First-principles data

Compound & Space group & Functional & Result \\
\hline
orthorhombic AsCoPdSb & Pmm2 & PBEsol & volume 16.7 Å³ per atom \\
trigonal ordered NaGa$_{0.5}$Al$_{0.5}$O$_2$ & P-3m1 & PBE & mean electron effective mass 0.28 electron masses \\